Calculated properties

Si2Se2SO (space group C2) by MACE-MPA-0+D3(BJ) (machine-learned potential) => E_mix (ref. Si2S3O and Si2Se3O, both C2) 3.409 meV atom⁻¹